According to TASK, an O vacancy near the interface of amorphous Al2O3 on monolayer MoS2 (5.2 Å into the amorphous Al2O3 from interface 1, at a site bonded to 3 Al) (remark: one site in one model; shallow levels aren't counted; a lower structure may be missing) has a stable net charge for a Fermi energy anywhere between the band edges of the MoS2 monolayer of 2 e.

According to r2SCAN+rVV10 on rev-vdW-DF2 geometries, an ordered monolayer of the silanetriol C10H7F17O3Si (O-H* + R-Si(OH)3 → O-Si(OH)2R* + H2O, R = 1H,1H,2H,2H-perfluorodecyl) on hydroxylated α-Al2O3(1-102), with 4.1 terminal OH and 4.1 bridging OH per nm² (2.74 molecules per nm², 2 per cell) (remark: this kind of calculation missed its lab check; such changes were mostly too negative; the silanes aren't cross-linked) has a ΔΦ (vacuum level shift, no band bending) of 0.95 eV.

According to BEEF-vdW on rev-vdW-DF2 geometries, an ordered monolayer of the carboxylic acid C19H38O2 (R-COOH → RCOO* + ½ H2, R = octadecyl) on bare Cu(110) (remark: not checked against measurements; a thicker slab binds a little more weakly; a small difference, which magnifies errors) has an incremental reaction energy per added molecule (3.72 → 4.46 nm⁻², negative if exothermic) of -1.9 eV and an incremental reaction energy per added molecule (4.46 → 5.58 nm⁻², negative if exothermic) of -0.3 eV.

At the r2SCAN with HSE06 band edges level, Rh on Ge's site in alpha-quartz GeO2 (P3121) (remark: less sure for a partly filled d or f shell; the host's gap may be too narrow) shows a transition level ε(+/2+) measured from the VBM of 0.98 eV, a transition level ε(+/2+) measured down from the CBM of 4.51 eV, a transition level ε(0/+) measured from the VBM of 2.51 eV, a transition level ε(0/+) measured down from the CBM of 2.98 eV, a transition level ε(−/0) measured from the VBM of 3.85 eV and a transition level ε(−/0) measured down from the CBM of 1.63 eV.